* unsupported (110) nanosheet comprising 8 cationic layers of orthorhombic Pca21-HfO2, c as the polar axis, 1 O removed from each side per 36 Å² cell, 2 F added for every O removed: one-shot HSE06 on r2SCAN+rVV10 orbitals and geometries (remark: not checked against measurements; the k-mesh can miss a band edge) two-surface average ionization energy (IE) 8.91 eV, mean of the top- and bottom-surface EAs 2.89 eV, calculated band gap (counting any surface states) 6.0 eV
* vacuum-separated Hf0.5Zr0.5O2 (100) slab containing 6 cation layers and constructed from the monoclinic structure (space group P21/c), alternating Hf and Zr planes, 1 HF adsorbed per 27 Å² cell on each surface: r2SCAN+rVV10 (remark: not checked against measurements; sensitive to the arrangement of H; the k-mesh can miss a band edge) two-surface average ionization energy (IE) 8.32 eV, mean of the top- and bottom-surface EAs 3.92 eV, calculated band gap (counting any surface states) 4.4 eV
* freestanding Ga2O3 membrane with (-201) faces and 6 cation layers, taken from the β polymorph (C2/m), hkl for a 12.2 × 3.0 × 5.8 Å cell, 2×1 in-plane cell, +2 HCl per face per 45 Å²: one-shot HSE06 on r2SCAN+rVV10 orbitals and geometries (remark: this method missed its lab check; sensitive to the arrangement of H; the k-mesh can miss a band edge) IE from the bulk valence band edge (two-face mean) 9.53 eV
* vacuum-separated ZrO2 (100) slab containing 6 cation layers and constructed from the monoclinic structure (space group P21/c), F substituted for O at 2 F per O, 1 O replaced per 28 Å² on each face: r2SCAN+rVV10 (remark: not checked against measurements; the k-mesh can miss a band edge) two-surface average ionization energy (IE) 9.00 eV, mean of the top- and bottom-surface EAs 4.70 eV, calculated band gap (counting any surface states) 4.3 eV
* freestanding TiO2 thin film with (110) surfaces and 5 cation layers derived from the orthorhombic α-PbO2-type structure (Pbcn), hkl relative to a 4.5 Å × 5.5 Å × 4.9 Å cell, unpassivated: r2SCAN+rVV10 (remark: not checked against measurements; the k-mesh can miss a band edge) two-surface average ionization energy (IE) 7.51 eV, mean of the top- and bottom-surface EAs 4.49 eV, calculated band gap (counting any surface states) 3.0 eV
* free-standing (100) film of 6 cation layers cut from body-centred tetragonal (P42/mnm) GaN, hkl for a 5.5 × 5.5 × 3.2 Å cell, 2×1 in-plane cell, +2 H2O per face per 35 Å²: one-shot HSE06 on r2SCAN+rVV10 orbitals and geometries (remark: this method missed its lab check; sensitive to the arrangement of H; the k-mesh can miss a band edge) IE from the bulk valence band edge (two-face mean) 5.17 eV
* free-standing (100) film of 4 cation layers cut from body-centred tetragonal (P42/mnm) AlN, hkl relative to a 5.3 Å × 5.3 Å × 3.1 Å cell, unpassivated: r2SCAN+rVV10 (remark: not checked against measurements; the k-mesh can miss a band edge) two-surface average ionization energy (IE) 5.80 eV, mean of the top- and bottom-surface EAs 2.16 eV, calculated band gap (counting any surface states) 3.6 eV
* free-standing (01-11) film of 6 cation layers cut from hexagonal (P-3m1) La2O3, hkl relative to a 3.9 Å × 3.9 Å × 6.1 Å cell, unpassivated: r2SCAN+rVV10 (remark: not checked against measurements; the k-mesh can miss a band edge) two-surface average ionization energy (IE) 5.06 eV, mean of the top- and bottom-surface EAs 1.18 eV, calculated band gap (counting any surface states) 3.9 eV